First-principles data

Q: What does r2SCAN-D4/SMD//B3LYP-D4 give for the Si-N cleavage reaction in the SiN_x wet etch by aqueous H3PO4 (model cluster Si(NHSiH3)2(OH)-NHSiH3) (3 extra explicit H2O, [etchant] = 1 M, associative pathway) (remark: this method missed its lab check)?
A: The ΔG(INT1, adduct) at 25 °C relative to separated reactants is 3.6 kJ/mol, the free energy of intermediate 2 (an adduct) with respect to the isolated reactants at 25 °C is 1.9 kJ/mol and the ΔG_TS2 relative to the free reactants (Si-N breaking, T = 25 °C) is 5.4 kJ/mol.